According to r2SCAN+rVV10, zincblende ZnSe (space group F4̄3m) has a highest AO figure of merit for longitudinal acoustic waves of 6.08 10⁻¹⁵ s³/kg, a maximum Brillouin figure of merit n⁷p²/(ρv) of 21.6 10⁻⁹ m² s/kg, a pressure coefficient of the mean refractive index of -2.91 10⁻³ per GPa and a max. stress optical coefficient (SOC) of 22 per TPa.

At the r2SCAN+rVV10 level, Bi4O7 (space group P-1) shows a highest AO figure of merit for longitudinal acoustic waves of 21.79 10⁻¹⁵ s³/kg, a maximum Brillouin figure of merit n⁷p²/(ρv) of 244 10⁻⁹ m² s/kg, a pressure coefficient of the mean refractive index of 4.12 10⁻³ per GPa and a max. stress optical coefficient (SOC) of 18.14 per TPa.

At the r2SCAN+rVV10 level, CdGa₄Sb₄S (space group R3m) shows a highest AO figure of merit for longitudinal acoustic waves of 136.32 10⁻¹⁵ s³/kg, a maximum Brillouin figure of merit n⁷p²/(ρv) of 6676.4 10⁻⁹ m² s/kg, a pressure coefficient of the mean refractive index of -45.90 10⁻³ per GPa and a max. stress optical coefficient (SOC) of 28 per TPa.

At the r2SCAN+rVV10 level, cubic ZrO₂ shows a highest AO figure of merit for longitudinal acoustic waves of 0.96 10⁻¹⁵ s³/kg, a maximum Brillouin figure of merit n⁷p²/(ρv) of 103.3 10⁻⁹ m² s/kg, a pressure coefficient of the mean refractive index of -0.84 10⁻³ per GPa and a max. stress optical coefficient (SOC) of 4.69 per TPa.

According to r2SCAN+rVV10, RbSH (space group P2₁/m) has a highest AO figure of merit for longitudinal acoustic waves of 24.84 10⁻¹⁵ s³/kg, a maximum Brillouin figure of merit n⁷p²/(ρv) of 251.6 10⁻⁹ m² s/kg and a pressure coefficient of the mean refractive index of 31.18 10⁻³ per GPa.

According to r2SCAN+rVV10, stannite CuZn₂InSe₄ has a highest AO figure of merit for longitudinal acoustic waves of 35.97 10⁻¹⁵ s³/kg, a maximum Brillouin figure of merit n⁷p²/(ρv) of 296.1 10⁻⁹ m² s/kg, a pressure coefficient of the mean refractive index of -13.83 10⁻³ per GPa and a max. stress optical coefficient (SOC) of 27.92 per TPa.

According to r2SCAN, Cs₂AgInCl₆ double perovskite has a highest AO figure of merit for longitudinal acoustic waves of 29.59 10⁻¹⁵ s³/kg, a maximum Brillouin figure of merit n⁷p²/(ρv) of 381.8 10⁻⁹ m² s/kg, a pressure coefficient of the mean refractive index of 21.20 10⁻³ per GPa and a max. stress optical coefficient (SOC) of 26.81 per TPa.

According to r2SCAN+rVV10, In3GaO6 (space group R-3) has a highest AO figure of merit for longitudinal acoustic waves of 2.52 10⁻¹⁵ s³/kg, a maximum Brillouin figure of merit n⁷p²/(ρv) of 115.1 10⁻⁹ m² s/kg, a pressure coefficient of the mean refractive index of -4.12 10⁻³ per GPa and a max. stress optical coefficient (SOC) of 4.02 per TPa.